Calculated properties

According to EAM (force field), TiTaMo2 [Pmmm] has a VRH shear modulus G of 85.22 GPa, a VRH Young's modulus of 224.2 GPa, an isotropic Poisson ratio (VRH) of 0.315, a polycrystalline P-wave velocity of 5.470 km/s, a polycrystalline shear wave velocity of 2.842 km/s and a θ_D from the mean sound velocity of 371.6 K.

According to MACE-MPA-0 (machine-learned potential), SnGe2SiO8 [C2] has a VRH shear modulus G of 22.22 GPa and a VRH Young's modulus of 45.80 GPa.

According to EAM (force field), Mg2AuCu3 [R-3m] has a VRH shear modulus G of 32.53 GPa, a VRH Young's modulus of 88.20 GPa, an elastic constant C11 of 135.9 GPa, an elastic constant C12 of 75.01 GPa, an elastic constant C13 of 83.23 GPa and an elastic constant C33 of 172.4 GPa.

According to PET-OMat-S (machine-learned potential), ZrSi3C2Ge2 [Pm] has a VRH shear modulus G of 62.98 GPa and a VRH Young's modulus of 159.7 GPa.